rev-vdW-DF2 run on sublimation of 2 CdI₂(s) to Cd₂I₄(g), layered structure, space group P-3m1, 1 formula unit per primitive cell (remark: this method missed its lab check on differences between like compounds) finished: zero-point energy change on sublimation = -1.3 kJ/mol
HSE06 run on vacant O site in low-density amorphous InGaZnO₄ (mass density 5.24 g/cm³), sample #5, 168 atoms (remark: a learned potential made the glass; not checked against measurements; the RPA puts such levels lower in energy; corrected for the glass's own relaxation) finished: E_CBM − ε(+2/0), each charge state in its own ground-state site = -0.21 eV
transition-state theory on optB88-vdW//r2SCAN+rVV10 run on Cu2O(100) with 5.6 bridging OH per nm² (a model of copper's native oxide), reaction C5H7O2* + H2O → Hacac + OH* at a full inhibitor layer of acetylacetone (enol) (bound by Hacac + OH* → C5H7O2* + H2O; 2.8 per nm²), 1.43 nm² cell, gas at 10 Pa (remark: r2SCAN+rVV10 missed its lab check on layers' densities and losses; a higher saddle may lie on the way; the saddle covers only part of the step; the top comes before the co-reactant splits) finished: lg(r_net / s⁻¹) per site, competing pathways excluded, T = 150 °C = -5.2, lg(r_net / s⁻¹) per site, competing pathways excluded, T = 250 °C = -4.1, lg(r_net / s⁻¹) per site, competing pathways excluded, T = 350 °C = -3.3, lg(r_net / s⁻¹) per site, competing pathways excluded, T = 450 °C = -2.7
r2SCAN (VASP) run on Si (space group P6₃/mmc), substitutional Pb on the Si site at the I3 (T2) (0001) stacking fault, net charge 0 e finished: Bader charge on Pb at the site closest to the fault plane = -0.2 e, minimum Pb–Si separation for the site nearest the fault plane = 2.569 angstrom, off-site shift Δr(Pb) at the site closest to the fault = 0.02 angstrom, Bader charge on Pb in the bulk-like region far from the fault = -0.2 e, d_min(Pb–Si) far from the fault = 2.576 angstrom, off-center displacement of Pb far from the fault = 0.02 angstrom
HSE06 (partly with r2SCAN force constants) + T-matrix and Boltzmann transport run on zinc-blende BP (space group F-43m), interstitial Mg, charge +2, no free-carrier scattering, 1e20 defects/cm³, 300 K, relaxation-time approximation (remark: the same calculation in r2SCAN missed its lab check on dopants that give free carriers; from a small supercell, whose images affect the defect strongly) finished: upper cutoff frequency for 50% of the cumulative phonon thermal conductivity = 3.9 THz, phonon mean-free-path threshold below which 50% of heat conduction occurs = 910 nm
DD-RSH-CAM + a hydrogenic model with r2SCAN's band mass run on hexagonal CdSe, lanthanum-for-cadmium substitution (LaCd) (remark: spin-orbit coupling matters here, and is left out; less sure for a partly filled d or f shell; this method missed its lab check) finished: transition level ε(+1/0) measured from the VBM = 2.09 eV, donor ionization energy (+1/0) = 0.02 eV
r²SCAN run on C on Si's site near the interface of nitrided SiO2 on the polar faces of 4H-SiC, 5.8 Å into the 4H-SiC from interface 1, the Si face, (0001), of 4H-SiC against nitrided SiO2, at a site bonded to 4 C, Fermi level at the VBM of 4H-SiC, against graphite and Si (remark: one site in one model; not checked against measurements) finished: E^f (q = +1) = 3.92 eV, E^f (q = 0) = 3.64 eV, E^f (q = -1) = 6.59 eV, E^f (q = -2) = 9.55 eV
harmonic transition-state theory on RPBE//rev-vdW-DF2 run on CH₃OH(a) → CH₃(a) + OH(a) on the Si-terminated (111) surface of TiSi₂ with the C54 structure (remark: a structure isn't fully relaxed) finished: base-10 logarithm of the forward reaction rate constant in s⁻¹ at 200 °C = 4.3, base-10 logarithm of the forward reaction rate constant in s⁻¹ at 300 °C = 6.0, base-10 logarithm of the forward reaction rate constant in s⁻¹ at 400 °C = 7.3, lg(k_rev/s⁻¹) at 300 °C, site-normalised, unit coverages = -4.4, log10 of the reactive sticking coefficient at 300 °C = -11.6
LDA on r2SCAN+rVV10 geometries run on unsupported w-ZnO(101̄0) film (P6_3mc, 6 cation layers), cell: 2×1, cell area: 34 Å², H₂O uptake: 5 per face per cell (remark: not checked against measurements) finished: ΔE vs. bulk WZ (P63mc) + free H₂O at 0 K = -347.6 meV per cation
PBEsol ΔSCF on HSE06 geometries run on HfO2/nitrided SiO2 on Si(001), mean line of the regular O atoms inside the amorphous HfO2 in a stack (remark: one small model of the interface; includes this model's interface dipole) finished: XPS binding energy of O 1s from the silicon valence-band edge, calibrated to a single measured peak = 531.08 eV
HSE06 run on complex of one oxygen vacancy and 2 hydrogen atoms near the a-Al₂O₃/a-In₃GaZn₂O₈ interface, 5.2 Å deep in a-Al₂O₃, measured from interface 1 (remark: one site in one model; the passivant doesn't stay bonded at the defect; this method missed its lab check) finished: ε(+4/+2) − E_VBM, a-In₃GaZn₂O₈ = 1.70 eV
ωB97X-D3(BJ) run on gaseous MoFCl⁻, sextet, anion of: chlorofluoromolybdenum finished: net Hirshfeld charge on the Mo atom = 0.00 e, net Hirshfeld charge on the F atom = -0.47 e, net Hirshfeld charge on the Cl atom = -0.53 e, Hirshfeld spin population on the Mo atom = 4.73, Hirshfeld spin population on the F atom = 0.11, Hirshfeld spin population on the Cl atom = 0.15